r2SCAN predicts that a neutral niobium vacancy (next to 2 Ge and 12 Nb) in orthorhombic Nb8Ge in Fmmm, no. 69 (36-atom supercell) has a density of states within about 0.4 eV of the Fermi level of 0.929 states/eV per atom.
r2SCAN+SOC predicts that trigonal Pt2NiCuAl6 in P3m1, no. 156 has a density of states within about 0.4 eV of the Fermi level of 0.198 states/eV per atom.
PBEsol gives Mg2Cu3Ge in P63/mmc a density of states within about 0.4 eV of the Fermi level of 0.214 states/eV per atom.
r2SCAN gives a neutral hafnium vacancy (site 2 of 2) in rhombohedral ordered HfAs0.5P0.5 in R3m, no. 160 (52-atom supercell) a density of states within about 0.4 eV of the Fermi level of 0.240 states/eV per atom.
EV93 gives eta-Fe5Si3 a density of states within about 0.4 eV of the Fermi level of 0.833 states/eV per atom, a spin polarisation near the Fermi level of -51.94 % and a largest spin moment on one atom of 1.990 μB. Experimentally, it has an ordered moment of 1.05 μB (D8_8 (Mn5Si3 type), for Fe, 0 K, 4d site).
N12 predicts that tetragonal ScPd7As2 in I4/mmm, no. 139 has a density of states within about 0.4 eV of the Fermi level of 0.400 states/eV per atom.
HSE12s gives a lanthanum-on-calcium substitution in monoclinic Ca2YCu4Ge4 in C2/m, no. 12 (1-in-6 replacement) a density of states within about 0.4 eV of the Fermi level of 0.328 states/eV per atom.
r2SCAN gives WSi2C3 in P3m1 a density of states within about 0.4 eV of the Fermi level of 0.277 states/eV per atom.
HSE12s gives a neutral sulfur vacancy (site 3 of 3) in monoclinic Y8P3S4 in C2/m, no. 12 (30-atom supercell) a density of states within about 0.4 eV of the Fermi level of 0.365 states/eV per atom.
HISS gives a neutral cobalt-on-yttrium antisite defect in tetragonal YCoGe in P4/nmm, no. 129 (24-atom supercell) a density of states within about 0.4 eV of the Fermi level of 0.223 states/eV per atom, a spin polarisation near the Fermi level of -4.47 %, a net spin moment of the cell of 16.17 μB and a largest spin moment on one atom of 2.027 μB.
LDA predicts that a bismuth-on-selenium substitution (next to 3 Hf) in trigonal HfZrSe2Te2 in P-3m1, no. 164 (1-in-16 replacement) has a density of states within about 0.4 eV of the Fermi level of 0.261 states/eV per atom.
optB88-vdW gives a barium-on-strontium substitution in infinite-layer SrCuO2 (1-in-8 replacement) a density of states within about 0.4 eV of the Fermi level of 0.215 states/eV per atom.
r2SCAN+SOC gives tetragonal Nb4O5 in P4_2/nmc, no. 137 a density of states within about 0.4 eV of the Fermi level of 0.293 states/eV per atom.
PBEsol gives a nickel-on-copper substitution (13-fold site) in tetragonal TaCu3 in P4/mmm, no. 123 (1-in-24 replacement) a density of states within about 0.4 eV of the Fermi level of 0.596 states/eV per atom.
HSE12s predicts that Hg substituting for Ga (11-fold site) in Co2Ga3 in P-3m1 (11.1% Hg) has a density of states within about 0.4 eV of the Fermi level of 0.233 states/eV per atom, a spin polarisation near the Fermi level of -8.32 %, a net spin moment of the cell of 10.41 μB and a largest spin moment on one atom of 1.978 μB.
PBEsol gives an aluminum-on-gallium substitution (site 1 of 5) in orthorhombic Ba2CuGa7 in C222, no. 21 (1-in-21 replacement) (remark: doubtful) a density of states within about 0.4 eV of the Fermi level of 0.351 states/eV per atom.
PBEsol predicts that a zinc-on-gallium substitution in tetragonal PdNiGa in P4/nmm, no. 129 (1-in-8 replacement) has a density of states within about 0.4 eV of the Fermi level of 0.689 states/eV per atom.
PBEsol gives Cd substituting for In in Ag3In in C2/m (1 in 8) a density of states within about 0.4 eV of the Fermi level of 0.301 states/eV per atom.
r2SCAN gives a neutral nitrogen vacancy (site 2 of 3) in trigonal B6N3P2As in P3m1, no. 156 (48-atom supercell) a density of states within about 0.4 eV of the Fermi level of 0.078 states/eV per atom.
r2SCAN-L predicts that trigonal ZrAuGa in P3m1, no. 156 has a density of states within about 0.4 eV of the Fermi level of 0.317 states/eV per atom.
vdW-DF2 predicts that tetragonal ZnAl5S8 in I-4m2, no. 119 has a density of states within about 0.4 eV of the Fermi level of 0.169 states/eV per atom.
HSE06 predicts that Pb substituting for In in SrInB2O6 in R-3 (1 in 4) has a density of states within about 0.4 eV of the Fermi level of 0.343 states/eV per atom.
PBEsol predicts that a neutral Ar interstitial in Ti3N in P6322 (24-atom cell) (remark: doubtful: the average over energy may be far from the value at the Fermi level itself, and can even change the other way) has a density of states within about 0.4 eV of the Fermi level of 0.718 states/eV per atom.
OFR2 gives monoclinic Ti6PtNiSi8 in Pm, no. 6 a density of states within about 0.4 eV of the Fermi level of 0.594 states/eV per atom.
r2SCAN gives a neutral calcium-on-zinc antisite defect (site 2 of 2) in triclinic Ca2Zn2Bi3 in P-1, no. 2 (28-atom supercell) (remark: doubtful: the average over energy may be far from the value at the Fermi level itself, and can even change the other way) a density of states within about 0.4 eV of the Fermi level of 0.088 states/eV per atom.
HSE06 predicts that a neutral tellurium-on-germanium antisite defect (site 1 of 4) in triclinic Cu2GeTe3 (copper germanium telluride) in P1, no. 1 (24-atom supercell) has a density of states within about 0.4 eV of the Fermi level of 0.165 states/eV per atom.
PBEsol predicts that an iridium-on-rhodium substitution in cubic RuRhAl2 in Fm-3m, no. 225 (1-in-8 replacement) (remark: doubtful) has a density of states within about 0.4 eV of the Fermi level of 0.420 states/eV per atom.
HSE12s gives a hafnium-on-niobium substitution (next to 3 C and 3 N) in monoclinic Zr3Nb2CN4 in Cm, no. 8 (1-in-6 replacement) a density of states within about 0.4 eV of the Fermi level of 0.298 states/eV per atom.
r2SCAN gives Bi3SbAsSe2 in P-1 a density of states within about 0.4 eV of the Fermi level of 0.302 states/eV per atom and an energy of mixing from Bi3Sb2Se2 and Bi3As2Se2 in the C2/m structure of 7.474 meV/atom.
r2SCAN+SOC gives rhombohedral Ba2Pt6GaAs in R-3m, no. 166 a density of states within about 0.4 eV of the Fermi level of 0.387 states/eV per atom.
OFR2 gives the neutral aluminum self-interstitial in tetragonal CaPtAuAl2 in P4/nmm, no. 129 (30-atom supercell) a density of states within about 0.4 eV of the Fermi level of 0.435 states/eV per atom.
AM05 gives a neutral aluminum vacancy in tetragonal Ag5Al in P4/mmm, no. 123 (24-atom supercell) (remark: doubtful) a density of states within about 0.4 eV of the Fermi level of 0.311 states/eV per atom.